## tetragonal PaAs<sub>2</sub> (#129)
DFT (r2SCAN) results
shear modulus G: 63 GPa
Young modulus: 160 GPa

## Ti8SnSi7 (P-1)
DFT (r2SCAN) results
total magnetic moment per atom: 0.0 μB per atom